- hexagonal TaSi$_{2}$: Eliashberg theory (on r²SCAN's linear response, with PBEsol's spin-orbit correction) λ⟨ω²⟩ (r2SCAN, with any SOC correction) 338 meV², logarithmic average phonon frequency ω$_{log}$ 23.5 meV
- Pd6Ag2P [Fm-3m]: r2SCAN λ⟨ω²⟩ (r2SCAN, with any SOC correction) 62 meV², logarithmic moment ω$_{log}$ of the Eliashberg spectral function at the r2SCAN level, after any spin-orbit correction 10.5 meV
- AlV$_{3}$C$_{2}$ [P6$_{3}$/mmc]: r2SCAN λ⟨ω²⟩ (r2SCAN, with any SOC correction) 735 meV², logarithmic moment ω$_{log}$ of the Eliashberg spectral function at the r2SCAN level, after any spin-orbit correction 41.6 meV
- NiCo$_{3}$Si$_{8}$ [Pm$\bar{3}$m]: r2SCAN λ⟨ω²⟩ (r2SCAN, with any SOC correction) 368 meV², logarithmic moment ω$_{log}$ of the Eliashberg spectral function at the r2SCAN level, after any spin-orbit correction 28.7 meV
- Ir$_{3}$Mo$_{2}$B$_{5}$ [Imm2]: Eliashberg theory (on r²SCAN's linear response, with PBEsol's spin-orbit correction) λ⟨ω²⟩ (r2SCAN, with any SOC correction) 547 meV², logarithmic moment ω$_{log}$ of the Eliashberg spectral function at the r2SCAN level, after any spin-orbit correction 25.5 meV
- NbMgB$_{4}$ [Pmma]: r2SCAN λ⟨ω²⟩ (r2SCAN, with any SOC correction) 800 meV², logarithmic average phonon frequency ω$_{log}$ 40.0 meV
- AgCu$_{7}$ [Pmmm]: r2SCAN λ⟨ω²⟩ (r2SCAN, with any SOC correction) 49 meV², logarithmic average phonon frequency ω$_{log}$ 16.6 meV